Computed values

crystal & space group & measured & functional & remark & E$_{f}$ [eV/atom] \\
\hline
HfZrN$_{2}$O & I4mm & - & MS-B86bl & - & -2.12 \\
Hf$_{2}$Co$_{2}$Au & P4/mbm & - & DFT-PBEsol & - & -0.46 \\
VMoP$_{2}$ & P6$_{3}$/mmc & - & PET-OMat-S (machine-learned potential) & - & -0.77 \\
TiNi & P4/nmm & TiNi (phase not stated): formation enthalpy -67 kJ/mol (298 K) & DFT (r2SCAN) & - & -0.28 \\
NbOI$_{2}$ & C2/m & - & r2SCAN+D3(BJ) & - & -1.65 \\
Fe3In4 & C2/m & - & PET-OMat-S (machine-learned potential) & - & 0.20 \\
ZrNbSe2Te2 & P3m1 & - & BEEF-vdW & - & -0.82 \\
Zr2In & Cmcm & - & MACE-MPA-0 (machine-learned potential) & - & -0.22 \\
Ba$_{2}$Cu$_{2}$AsSbF$_{2}$ & P4mm & - & DFT (r2SCAN) & - & -1.92 \\
Ca2Zn4AlGa3 & C222 & - & SG4 & - & -0.32 \\
Ti5Co4Al & P4/mmm & - & DFT (r2SCAN) & - & -0.42 \\
La2Pd2Sn & P4/mbm & - & DFT (r2SCAN) & - & -0.97 \\
TaV$_{2}$C$_{2}$ & P6$_{3}$/mmc & - & DFT (LDA) & doubtful: it includes the strain energy of another functional's geometry & -0.41 \\
Fe$_{6}$Al$_{5}$Ge & Cmmm & - & DFT-PBEsol & - & -0.36 \\
HfPt3Se6Te2 & P3m1 & - & r2SCAN+D3(BJ) & - & -0.70 \\
ZrSc$_{2}$Ti$_{3}$Sn$_{3}$ & Amm2 & - & hybrid DFT (HSE06) & - & -0.46 \\
TiCo$_{2}$IrSi$_{5}$ & P3m1 & - & MS-PBEl & doubtful: it includes the strain energy of another functional's geometry & -0.46 \\
Li2PdBr6 & R-3 & - & rev-vdW-DF2 & - & -1.09 \\
LiHSe & Pmc2$_{1}$ & - & DFT-PBEsol & - & -0.64 \\
BePb$_{5}$S$_{4}$Te$_{2}$ & P3m1 & - & DFT (r2SCAN) & - & -0.44 \\
Ca$_{2}$IrO$_{4}$ & I4/mmm & - & r2SCAN+D3(BJ) & - & -2.17 \\
ScAgSi & P-62m & - & MACE-MPA-0 (machine-learned potential) & - & -0.53 \\
Sn$_{2}$HgZn$_{2}$Te$_{5}$ & R3m & - & DFT-PBEsol & - & -0.16 \\
Au3Cu & I4/mmm & Au3Cu (phase not stated): formation enthalpy -16.1 kJ/mol (298 K) & DFT-PBEsol & - & -0.02 \\
In$_{2}$Ga$_{3}$Al$_{2}$Sb$_{7}$ & R3m & - & DFT-PBEsol & - & -0.09 \\
Y$_{8}$AsP$_{3}$Sb$_{4}$ & I4/mmm & - & hybrid DFT (HSE06) & doubtful: it includes the strain energy of another functional's geometry & -1.53 \\
Be$_{2}$HgSSe$_{2}$ & Cmc2$_{1}$ & - & SevenNet-l3i5 (machine-learned potential) & - & -0.62 \\
SrLa$_{3}$Mg$_{4}$ & I4/mmm & - & DFT-PBEsol & - & -0.07 \\
Ta5Rh4Co & P4/mmm & - & DFT-PBEsol & - & -0.41 \\
In4Ga2AlP7 & R3m & - & DFT-PBEsol & - & -0.28 \\
KBiSeTe & R3m & - & DFT-PBEsol & - & -0.69 \\
Co$_{5}$NiSn$_{6}$ & Cmmm & - & SOGGA11 & doubtful: it includes the strain energy of another functional's geometry & 0.02 \\